When one H atom captured in an O vacancy in a-InGaZnO_x (In:Ga:Zn = 2:1:2) is calculated with HSE06 (relaxed in HSE06) (remark: a learned potential made the glass; not checked against measurements), the standard deviation over sites of the lowest single-hop barrier (charge +1, H moves among the metals) is 0.87 eV.
When missing oxygen atom in a low-density amorphous InGaZnO4 network of 4.75 g/cm³ is calculated with HISS (remark: a learned potential made the glass; not checked against measurements), the standard deviation over sites of the lowest single-hop barrier (charge +2, the vacancy moves) is 0.39 eV.